Task: estimate the r2SCAN result for a (001) slab of Nb4N5 (No. 87).
Answer: E_surf 1.34 J/m²

Q: What does r2SCANh give for AgVF6 (C2/m)?
A: The calculated minimum direct energy gap is 1.95 eV, the mass density is 3.91 g/cm^3 and the decomposition energy (negative if stable) is 7 meV per atom.